First-principles data

[r²SCAN with spin–orbit coupling] SrMn4P2 (space group Cmmm): magnetic anisotropy constant K = 0.35 MJ/m³, magneto-crystalline anisotropy energy E_MCA = 0.066 meV per magnetic atom